Simulation summary

At the r2SCAN+rVV10 level, the band of the C-C stretch of CH bonded to two C and Ru (the lower in wavenumber of 2 such; one mode per cell) at the reacting site before the step O-Ru(C5H5)* + H2O → O-Ru(OH)* + CpH (earlier: RuCp2 binds at O-H and loses Cp as CpH) on hydroxylated α-cristobalite SiO2(101) (single silanols, 4.9 OH/nm²) (in-plane cell area of 1.6 nm²) (remark: such values missed their lab check in r2SCAN+rVV10) shows a harmonic frequency of 1119 1/cm and a harmonic frequency with H replaced by D of 1061 1/cm.